DFT results

Calculations on the ligand transfer F* + HCOOH → HCOO* + HF, which hands HCOO to a top Li atom (originally bonded to 5 F) on LiF(100) (1.18 nm² cell) with r2SCAN+rVV10 (remark: the ligand ends on another atom) yield an O-Li separation in the product between the intended bonding partners of 3.87 angstrom.